DFT results

gas-phase dissociation Ti(NEt2)2⁻ → Ti(NEt2)⁻ + NEt2 by ωB97M-V//ωB97X-D3(BJ) (remark: not checked against measurements) => dissociation energy at 0 K 3.06 eV
dried a-SiO₂ substrate with strained Si exposed at the surface and free OH at 1.4 groups/nm², reaction SiCl4 → SiCl3* + Cl* (opening one of the surface's Si-O bonds), 1.45 nm² supercell by rev-vdW-DF2//r2SCAN+rVV10 (remark: r2SCAN+rVV10 missed its lab check on barriers; one patch of a glass that a learned potential made; the slab has a lower form) => activation barrier (from the adsorbed state) 0.64 eV, transition-state energy (relative to the separated reactants) 0.16 eV
excess K atom dissolved in methylated organosilicate (SiCOH), one –CH3 per Si, EF − E_VBM = Eg/2 by r²SCAN (remark: not checked against measurements; the glass is a bond-switching model) => most stable charge state 1 e
Sr-site co-doped Ruddlesden-Popper Sr₃Ti₂O₇ (2 La + 2 Na per 2-formula-unit cell), lowest arrangement found, stress-free, space group Cc, the ideal Ruddlesden-Popper cell's axes a ≤ b by PBEsol on r2SCAN+rVV10 geometries (remark: not checked against measurements) => mean Born effective charge of Na along a 1.09 e, mean Born effective charge of Na along b 1.09 e, mean Born effective charge of Na along c 1.42 e, mean Born effective charge of La along a 4.31 e, mean Born effective charge of La along b 4.31 e, mean Born effective charge of La along c 3.31 e
Si, Au–H defect pair (Au_Si–Hᵢ), charge -1, spin 1/2, about C1 symmetry, nucleus: H with 1 Au at 1.62 Å, part of the defect, 2.62 Å from the atom with the most spin by HSE06 => principal ¹H hyperfine value (smallest in size) -8.69 MHz, principal ¹H hyperfine value (middle in size) -11.0 MHz, principal ¹H hyperfine value (largest in size) -15.1 MHz
unsupported (001) nanosheet comprising 6 cationic layers of t-ZrO₂ (P42/nmc), both surfaces with 1 × (2 F in place of one O) per 26 Å² cell each, indexed to a 3.6 Å × 3.6 Å × 5.2 Å cell by LDA on r2SCAN+rVV10 geometries (remark: not checked against measurements; the film left that phase as it relaxed, and what it became depends on the search) => excess energy per surface area (mean of both faces, relative to the crystal and free HF and H2O at 0 K) -0.047 J/m², energy relative to the bulk monoclinic (P21/c) phase and free HF and H2O at 0 K 42.0 meV per cation, energy change from the bare film (per O replaced by 2 F, taking up HF and giving off H2O, negative if favorable) -2.760 eV, magnitude of the difference between its faces' vacuum levels 0.00 eV
Cu (111), bare, (cyclopentadienyl)tris(dimethylamido)hafnium adsorbed on a full inhibitor layer of pyridine (bound by pyridine → C5H4N* + ½ H2; 4.7 per nm²), 1.48 nm² supercell by r2SCAN+rVV10 => shortest distance from the molecule's H to an inhibitor's C 2.56 Å, height of the precursor's Hf above the undisturbed layer's top heavy atom 4.1 Å, net Bader charge of the adsorbed molecule 0.00 e
K + Pb system (two neutral atoms in free space), ΔE = E_pair − ΣE_atom, lowest electronic state identified by scalar-relativistic LDA (remark: not checked against measurements; lacks spin-orbit coupling, which matters here) => interaction energy (2.8 Å apart) -1.229 eV
WSi2 (space group I4/mmm), C11b structure, in biaxial tension in (110), equal strains in the plane, free along its normal by r²SCAN => distance between the Si-Si neighbours that the load stretches most (at 0% biaxial strain) 2.628 Å, distance between the Si-Si neighbours that the load stretches most (at 0.8% biaxial strain) 2.651 Å, distance between the Si-Si neighbours that the load stretches most (at 2% biaxial strain) 2.686 Å, distance between the Si-Si neighbours that the load stretches most (at 4% biaxial strain) 2.746 Å, distance between the Si-Si neighbours that the load stretches most (at 6% biaxial strain) 2.808 Å, distance between the Si-Si neighbours that the load stretches most (at 8% biaxial strain) 2.870 Å
AsH + Br⁺ + 2e⁻ channel in the electron ionization of gas-phase AsHBr by CCSD(T)//ωB97X-D3(BJ) (remark: not checked against measurements) => thermochemical threshold energy at 0 K 14.17 eV
InGaZnO₄ (amorphous, quench rate = 270 K/ps), O atom (bonded to 3 In and 1 Zn; 3.52 Å from the defect) at interstitial H (charge +1; as a hydroxyl; nearest metals Zn at 2.2 Å, Ga at 2.4 Å, Zn at 2.6 Å, Zn at 2.7 Å and In at 2.7 Å) by r²SCAN (remark: not checked against measurements; a learned potential made the glass; without the cell's charged background, about 0.2 eV higher per unit of positive charge; with the core hole its sign may differ) => initial-state O 1s binding-energy shift (relative to its element's mean in the defect-free film) 0.25 eV, initial-state O 1s binding-energy shift (relative to the same atom without the defect) 0.07 eV
H_i in a-In-Ga-Zn-O (In:Ga:Zn = 4:1:1), 174-atom model no. 5 by r²SCAN (remark: a learned potential made the glass; the activation energy is too high, to judge by measurements) => long-range migration barrier from the deepest site (charge +1) 1.30 eV
asymmetric 52.2° grain boundary (3 -4 0)/(2 -11 10) (Σ75) in CsCl-type NiAl by GGA-PBEsol (remark: not checked against measurements; may depend on the cell's size) => grain boundary energy 1.22 J/m²
AlN(0001), with NH2 on three in four of the top Al atoms and NH3 on the rest, carrying the product of N-H* + Mo(NtBu)2(NMe2)2 → N-Mo(NtBu)2(NMe2)* + HNMe2, reaction Mo(NtBu)2(NMe2)* + H2 → MoH(NtBu)2* + HNMe2, A = 1.00 nm², P = 10 Pa by transition-state theory on r2SCAN+rVV10 (remark: not checked against measurements; the adsorbed and transition states count from slightly different forms of the surface; the polar slab has an unscreened field; the precursor's own reaction is doubtful; the reference surface relaxed to a lower form) => log10 of the net rate per site in s⁻¹, ignoring competing reactions (150 °C) -17.0, log10 of the net rate per site in s⁻¹, ignoring competing reactions (250 °C) -13.3, log10 of the net rate per site in s⁻¹, ignoring competing reactions (350 °C) -10.7, log10 of the net rate per site in s⁻¹, ignoring competing reactions (450 °C) -8.9
Ru₂Al₃ (space group #139), J ⟂ [010] within the (101) surface plane, single crystal, Fuchs-Sondheimer-type diffuse surfaces with p = 0 by r2SCAN + a Boltzmann size-effect model (remark: not checked against measurements; its bulk resistivity comes from a calculation that missed its lab check) => thin-film resistivity at 295 K (5 nm thick) 54.0 μΩ cm, thin-film resistivity at 295 K (10 nm thick) 38.3 μΩ cm, thin-film resistivity at 295 K (20 nm thick) 29.5 μΩ cm
Si-terminated HfSi(210) (unit cell with b < c < a) with an adsorbed layer of CO, surface cell area 1.07 nm² by RPBE//rev-vdW-DF2 (remark: not checked against measurements; a forced packing, past saturation) => mean adsorption energy per adsorbate (negative if bound) (15.0 per nm²) -0.01 eV